Simulation summary

Y4CuC2S (#187) was studied in r2SCAN, where its Y 4d electron count per atom (filled states) equals 1.9, its Cu 3d electron count per atom (filled states) equals 9.8, its occupied Cu 3d band center relative to the Fermi level equals -3.23 eV, its C 2p electron count per atom (filled states) equals 3.4, its occupied C 2p band center relative to the Fermi level equals -1.70 eV and its S 3p electron count per atom (filled states) equals 4.7.
Yb2Pd3Ge5 (Ibam) was studied in r2SCAN, where its Ge 4s electron count per atom (filled states) equals 1.3, its occupied Ge 4s band center relative to the Fermi level equals -8.89 eV, its Ge 4p electron count per atom (filled states) equals 2.7 and its occupied Ge 4p band center relative to the Fermi level equals -3.56 eV.
Within r2SCAN, Ca5Sn3F (#140) is found to have a Sn 5s electron count per atom (filled states) of 1.7, an occupied Sn 5s band center relative to the Fermi level of -6.73 eV, a Sn 5p electron count per atom (filled states) of 4.1, an occupied Sn 5p band center relative to the Fermi level of -1.30 eV, a F 2p electron count per atom (filled states) of 5.8 and an occupied F 2p band center relative to the Fermi level of -7.35 eV.
Sr2Ru2Ge2N (#12) was studied in r2SCAN, where its Ru 4d electron count per atom (filled states) equals 7.2, its occupied Ru 4d band center relative to the Fermi level equals -2.93 eV, its Ge 4s electron count per atom (filled states) equals 1.6, its occupied Ge 4s band center relative to the Fermi level equals -8.86 eV, its Ge 4p electron count per atom (filled states) equals 3.2 and its occupied Ge 4p band center relative to the Fermi level equals -2.89 eV.
TaMnIrAl (F-43m) was studied in r2SCAN, where its Al 3p electron count per atom (filled states) equals 2.4 and its centre of gravity of the occupied Al 3p states with respect to the top of the valence band equals -4.06 eV.
Within r2SCAN, Y2Rh (#62) is found to have an Y 4d electron count per atom (filled states) of 2.0, an occupied Y 4d band center relative to the Fermi level of -1.77 eV, a Rh 4d electron count per atom (filled states) of 8.4 and an occupied Rh 4d band center relative to the Fermi level of -2.44 eV.
Ga(SO4)(OH) (C2/c) was studied in r2SCAN, where its S 3p electron count per atom (filled states) equals 1.2, its centre of gravity of the occupied S 3p states with respect to the top of the valence band equals -6.41 eV, its O 2p electron count per atom (filled states) equals 4.9 and its centre of gravity of the occupied O 2p states with respect to the top of the valence band equals -3.01 eV.
Within r2SCAN, MnNiGa2 (P4/mmm) is found to have a Mn 3d electron count per atom (filled states) of 5.8, an occupied Mn 3d band center relative to the Fermi level of -2.51 eV, a Ni 3d electron count per atom (filled states) of 8.9, an occupied Ni 3d band center relative to the Fermi level of -2.19 eV, a Ga 4s electron count per atom (filled states) of 1.1 and an occupied Ga 4s band center relative to the Fermi level of -7.62 eV.
Within r2SCAN+U, NpAmO3 (#62) is found to have an Am 5f electron count per atom (filled states) of 6.7, a centre of gravity of the occupied Am 5f states with respect to the top of the valence band of -0.29 eV, an O 2p electron count per atom (filled states) of 4.7 and a centre of gravity of the occupied O 2p states with respect to the top of the valence band of -4.97 eV.
Within r2SCAN, SrGaSiH (#156) is found to have a Ga 4s electron count per atom (filled states) of 1.1, a centre of gravity of the occupied Ga 4s states with respect to the top of the valence band of -7.53 eV, a Ga 4p electron count per atom (filled states) of 2.3, a centre of gravity of the occupied Ga 4p states with respect to the top of the valence band of -3.84 eV, a Si 3p electron count per atom (filled states) of 3.4 and a centre of gravity of the occupied Si 3p states with respect to the top of the valence band of -2.08 eV.
Within r2SCAN+rVV10, KAg2IrCl6 (#148) is found to have a Cl 3p electron count per atom (filled states) of 5.5 and a centre of gravity of the occupied Cl 3p states with respect to the top of the valence band of -3.34 eV.
Within r2SCAN, Eu3Co2In15 (#127) is found to have an In 5s electron count per atom (filled states) of 1.1, an occupied In 5s band center relative to the Fermi level of -5.45 eV, an In 5p electron count per atom (filled states) of 1.9 and an occupied In 5p band center relative to the Fermi level of -3.27 eV.